Calculated properties

According to MACE-MPA-0 (machine-learned potential), a (110)-oriented B3 AlAs surface (t_film = 6.1 Å) has a surface formation energy of 0.6 J m⁻².
At the HSE06+D3(BJ) level, In2SeTe [Cm] shows a calculated band gap of 0.8 eV.
According to DFT (PBEsol), As5GaIn4 [Cm] has a lattice parameter a of 7.364 Å, a b lattice parameter of 4.252 Å and a cell length c of 17.52 Å.
According to r2SCAN meta-GGA, a neutral aluminum vacancy defect (site 3 of 5) in Al10MoNb [P312] (36-atom simulation cell) has a DOS within ~0.4 eV of EF of 0.286 states/eV per atom.
At the DFT (PBEsol) level, Co2NiSi6 [P-3m1] shows an enthalpy of formation of -0.6 eV per atom.
According to DFT (PBEsol), HfMoN2 [P-6m2] has an enthalpy of formation of -1.0 eV per atom.
According to DFT (PBEsol), a (11-20)-oriented rhombohedral NaNbO3 surface [R3c] (t_film = 11.0 Å) has an ionization potential of 6.5 eV.
At the PET-OMat-S+D3(BJ) (machine-learned potential) level, In2PBr [Pmn21] (remark: without LO-TO splitting) shows an ω_max(Γ) of 276 cm-1.
At the SevenNet-0 (machine-learned potential) level, a (001)-oriented B20 NiSi surface (t_film = 6.8 Å) shows a surface formation energy of 0.7 J m⁻².
According to DFT (PBE), a neutral strontium interstitial in CuO3Sr2 [Immm] (30-atom simulation cell) has a DOS within ~0.4 eV of EF of 0.184 states/eV per atom.
At the DFT (PBEsol) level, Na2Ag2TeSe [P4mm] shows a V/N of 23 Å^3/atom.
According to WC, an antimony-for-hafnium substitution in Hf2S7Sn2Te [Cm] (1 out of 4) (remark: doubtful: it includes the strain energy of another functional's geometry) has a substitution energy E_sub of 3.8 eV.
At the DFT (PBEsol) level, AgInSn [P3m1] shows a V/N of 23 Å^3/atom.
At the PBE+D3(BJ) level, a (10-10)-oriented Ge3Si surface [P6_3mc] (3.4 Å layer with hydrogen surface passivation) shows an ionization potential of 4.8 eV.
At the r2SCAN+D3(BJ) level, a two-dimensional crystal of BiSbSeTe2 [R3m] (1 monolayer) (remark: doubtful) shows an ionization potential of 5.3 eV.
According to r2SCAN+D4, CdO4S [Cmcm] has an electron band mass of 0.44 m_e.